Calculated properties

[PBEsol on HSE06 geometries] C (Fd-3m), Cl on C's site, charge 0, spin 3/2, about C2v symmetry, nucleus: C with 3 C at 1.48 to 1.49 Å and 1 Cl at 2.05 Å, with the most spin, mean of 2 alike (remark: the ground state is unsure): isotropic ¹³C hyperfine coupling a = 38.5 MHz, axial ¹³C hyperfine coupling b (A∥ = a + 2b) = 21.3 MHz, net spin on the atom (in its Voronoi cell) = 0.514 electrons
[DFT (r2SCAN)] melt-quenched amorphous InGaZnO₄ (quench rate 3 K/ps), O atom (bonded to 1 In, 1 Ga and 1 Zn; 3.90 Å from the defect) at interstitial H (charge +1; as a hydroxyl; nearest metals Ga at 2.3 Å, Ga at 2.6 Å, In at 2.8 Å, In at 3.1 Å and In at 3.1 Å) (remark: such values missed their lab check; a learned potential made the glass): quadrupole coupling C_Q of ¹⁷O = 4.55 MHz, field-gradient asymmetry η = 0.50
[rev-vdW-DF2] *CH₂NC(CH₃)NC + *O → *CHNC(CH₃)NC + *OH on Ru(0001): C-H distance in the transition state (breaking bond) = 1.38 Å, H-O distance in the transition state (forming bond) = 1.26 Å, magnitude of the transition state's imaginary frequency (rigid slab) = 1529 cm-1, net Bader charge on the adsorbate in the transition state = -1.44 e, zero-point correction to the forward barrier = -0.16 eV
[r2SCAN on HSE06 geometries] alpha-quartz SiO2 (P3221), Cu on Si's site, charge -2, spin 1/2, about C2 symmetry: net spin on all the Cu atoms = 0.75 electrons, net spin on all the O atoms = 0.23 electrons, net spin on all the Si atoms = 0.01 electrons
[ωB97M-V/SMD//B3LYP-D4] the aqueous cleavage of the In-O bond of InF2(H2O)-OIn(OH)2(H2O) (a cluster model of In2O3) by F⁻, 3 further explicit waters, etchant at 1 mol/L, a path on which the metal first binds the new group (remark: this method missed its lab check; the metal has fewer neighbors than in many solids, so may react far more easily than its film; the metal may hold too few waters; ωB97M-V's barriers on metals are below measured ones; forms with a further bridge, which can be much lower, were left out): Gibbs energy barrier at 25 °C (largest rise from the reactants or any minimum reached first) = 53.2 kJ/mol, log10 of the Eyring rate per bond in s⁻¹ (25 °C, 1 mol/L of etchant) = 3.5
[r2SCAN+rVV10] hexafluorobutadiene adsorbed on amorphous Al2O3 with 7.2 F per nm², intact molecule, surface coverage 0.90 nm^-2 (remark: one small patch, and a learned potential made the glass; the surface is metastable, as it has a lower form): net Bader charge on the adsorbate = -0.01 e, vacuum level shift on adsorption = -0.63 eV
[HSE06 on r2SCAN geometries] amorphous In-Ga-Zn-O (In:Ga:Zn = 2:1:1), O atom (bonded to 2 In and 2 Zn at 2.00 to 2.44 Å), non-defective cell, melt-quench realization 6 (remark: such values missed their lab check; a learned potential made the glass): quadrupole coupling C_Q of ¹⁷O = 3.52 MHz
[DFT (r2SCAN)] monoclinic hafnium(IV) oxide (P2₁/c), phosphorus-on-hafnium substitution (PHf), charge +1, atom: Hf with 6 O at 1.97 to 2.24 Å, 4.0 Å from the defect: Bader charge of Hf (ground state) = 2.61 e, change in the Bader charge of Hf (from the perfect crystal) = -0.04 e